DFT results

Compound; Case; Method; Wiberg bond index (WBI) for the Zn-O bond to the departing group
second transition state in the aqueous cleavage of the Zn-O bond of Zn(OH)(H2O)2-OIn(OH)2(H2O) (a cluster model of an oxide of In, Ga, Zn or Sn, such as IGZO or ITO) by F⁻; "3 further explicit waters, etchant at 1 mol/L, a path on which the metal first binds the new group; at this point: Zn-O breaks"; ωB97M-V/SMD//B3LYP-D4; 0.04